Computed values

According to GAM, the point defect Cu_Ge in GeO3Zn ilmenite (1/8 substitution) has a M_tot per cell of 0.999 μB and a maximum spin magnetic moment on a single atom of 0.373 μB.

At the HSE06 level, the neutral point defect B_i in B2Cr [#194] (supercell of 48 atoms) shows a N(E) within ~0.4 eV of E_F of 0.193 states/eV per atom.

According to HSE06, the CdMgTe5Zn3 (100) surface [#44] (t_film = 6.6 Å) has a CBM depth below vacuum of 3.35 eV.

According to MS1, the point defect Se_Te in GaHgSbTe [#160] (25% Se doping) has a theoretical HOMO-LUMO gap of 0.000 eV.